First-principles data

Formula & Symmetry & Theory & Result \\
\hline
As4Sb4TeSe5 & P2/m & rVV10 & mean interatomic distance between tellurium and its 6 nearest neighbouring atoms 3.156 Å; mean interatomic distance between selenium and its 6 nearest neighbouring atoms 3.092 Å \\
ZrTe$_{2}$ (zirconium(IV) telluride) & C2/m, #12 & DFT-PBEsol & mean interatomic distance between tellurium and its 6 nearest neighbouring atoms 3.093 Å \\
Cd6Sn2S4TeSe3 & Fmm2 & DFT (r2SCAN) & mean interatomic distance between tellurium and its 6 nearest neighbouring atoms 2.959 Å \\
ordered Y$_{2}$PTe$_{0.5}$Se$_{0.5}$ & C2/m, #12 & DFT (r2SCAN) & mean interatomic distance between tellurium and its 6 nearest neighbouring atoms 3.099 Å; mean interatomic distance between selenium and its 6 nearest neighbouring atoms 3.031 Å \\